First-principles data

We ran r2SCAN on the manganese zinc carbide Mn2ZnC (P63/mmc) and found that its bulk modulus is 141 GPa. When N on Se's site in Be4TeSe3 (Pmn21) is calculated with the study of a defect (r²SCAN+rVV10, against HSE06's band edges), the defect's formation energy in mid-gap, under the growth that favours it is 0.68 eV. When AgZnAuSiS4 (I-4) is calculated with r²SCAN+rVV10, the density is 5.39 g/cm³, the energy above competing phases is 69 meV/atom and the cohesive energy is 3.73 eV/atom. We ran r2SCAN on spinel Li2MgTi3O8 and found that its mean surface energy of the equilibrium shape is 1.09 J/m², its flatness of the equilibrium shape is 1, its elongation of the equilibrium shape is 1, its sphericity of the equilibrium shape is 0.95 and its formation energy of a 5 nm particle is -2.997 eV per atom. We ran HSE06 on the cesium thallium zirconium fluoride CsTlZrF8 (C2/c) and found that its calculated band gap is 4.75 eV. We ran r2SCAN on intermetallic SrYPd6 (P4/mmm) and found that its shear modulus is 41 GPa and its Young's modulus is 109 GPa. We ran r²SCAN+rVV10 on the gallium aluminum antimonide Ga3Al5Sb8 (P-4) and found that its calculated band gap is 1.11 eV. When a (115) slab of intermetallic Fe7Pd3 (P4/mmm) is calculated with RPBE, the adsorption energy of O by RPBE is -0.73 eV. We ran r2SCAN on WPd3 (R-3m) and found that its energy of formation is 0.00 eV per atom. We ran HSE06 on HfB4O8 (Pnma) and found that its energy of formation is -2.72 eV per atom. When wurtzite InSb (P63mc) is calculated with a learned potential, on slabs that it relaxed and DFT didn't, the mean surface energy of the equilibrium shape, from slabs that a learned potential relaxed and DFT didn't is 0.58 J/m², the share of the equilibrium shape on its main form of face, from slabs that a learned potential relaxed and DFT didn't is 41 %, the flatness of the equilibrium shape, from slabs that a learned potential relaxed and DFT didn't is 1, the elongation of the equilibrium shape, from slabs that a learned potential relaxed and DFT didn't is 1.3 and the sphericity of the equilibrium shape, from slabs that a learned potential relaxed and DFT didn't is 0.94. When Zr4Nb4Si8Sb4Se3S (P4mm) is calculated with r2SCAN, the flatness of the equilibrium shape is 7.63, the share of the equilibrium shape on its main form of face is 80 %, the mean surface energy of the equilibrium shape is 0.45 J/m², the formation energy of a 5 nm particle is -0.721 eV per atom and the sphericity of the equilibrium shape is 0.51. When SrAu2Zn9 (I41/amd) is calculated with r2SCAN, the net moment is 0.00 μB per atom. We ran r2SCAN on a (110) slab of lithium palladium scandium telluride LiPd2ScTe2 (I-42d) and found that its adsorption energy of whole H2 in r2SCAN is -0.22 eV. We ran HSE06 on Cu6Hg3As4S12 (R3) and found that its energy of formation is -0.28 eV per atom. When cadmium(II) telluride (CdTe) (Pnnm) is calculated with r²SCAN+rVV10, the mean surface energy of the equilibrium shape is 0.34 J/m², the share of the equilibrium shape on its main form of face is 28 %, the flatness of the equilibrium shape is 1.13, the elongation of the equilibrium shape is 1.15, the sphericity of the equilibrium shape is 0.91 and the formation energy of a 5 nm particle is -0.398 eV per atom. When a (100) slab of cadmium beryllium selenide CdBe2Se3 (Cmc21) is calculated with r2SCAN, the ionization potential is 6.50 eV. We ran r2SCAN on the palladium antimonide Pd3Sb (Pm-3m) and found that its bulk modulus is 159 GPa. When a neutral O vacancy in Y8AlSi2O16(AsO4) (P1) is calculated with r2SCAN, the change of the net moment by a vacancy is 0.00 μB. When the calcium gadolinium tantalum oxide Ca2GdTaO6 (P21) is calculated with r2SCAN, the largest atomic moment is 6.86 μB, the magnetisation is 0.00 T and the lead of parallel spins over the best other order is -1 meV per magnetic atom. When the palladium gold sulfide Pd3AuS4 (Pmmm) is calculated with r2SCAN, the volume is 19.6 Å³ per atom. We ran r²SCAN+rVV10 on OsSbSe (P21/c) and found that its shear modulus is 88 GPa and its Young's modulus is 218 GPa. We ran r2SCAN on the actinium molybdenum sulfide Ac2Mo3S12 (C2/c) and found that its shear modulus is 9 GPa and its Young's modulus is 25 GPa. We ran r2SCAN on the aluminum rhodium oxide Al5Rh3O12 (R3) and found that its bulk modulus is 249 GPa. We ran r2SCAN on a (10-1) slab of tungsten diarsenide (WAs2) (C2/m) and found that its surface energy is 0.88 J/m². When the gallium vanadium oxide GaVO2 (R-3m) is calculated with r2SCAN, the energy of formation is -1.98 eV per atom. When 1T-niobium(IV) selenide (P-3m1) is calculated with rev-vdW-DF2, the calculated band gap is 0.00 eV. In experiments on NbSe2 (2H, P63/mmc), the band gap is 0 eV (a metal, no gap). When the magnesium nickel carbide MgNi3C (Pm-3m) is calculated with r2SCAN, the energy of formation is -0.11 eV per atom. We ran DD-r²SCANH with spin-orbit coupling on the zirconium tin oxide Zr3SnO7 (Pmmn) and found that its calculated band gap is 2.87 eV. We ran r2SCAN on the indium gallium nitride InGaN2 (P-4m2) (temperature: 300, doping: 20) and found that its ratio of the best axis's peak power factor with electrons at 300 K to the worst axis's at that doping is 57.2, its complexity factor with 10²⁰ holes per cm³ at 300 K is 1.1, its ratio of the best axis's peak power factor with holes at 300 K to the worst axis's at that doping is 33.5 and its two-signed Seebeck coefficient at 300 K is -215 μV/K. When a (10-1) slab of magnesium titanium tantalum nitride Mg4TiTaN6 (C2) is calculated with r2SCAN, the work function is 4.86 eV. When the titanium tin oxide Ti3SnO8 (Cmmm) is calculated with r²SCAN+U, the net moment is 0.00 μB per atom.